Simulation summary

compound; symmetry; case; functional; hole effective mass (harmonic mean over directions) [mₑ]
In2Ga2AlP5; R3m; P = 1.5 GPa; PBE+D3(BJ); 0.227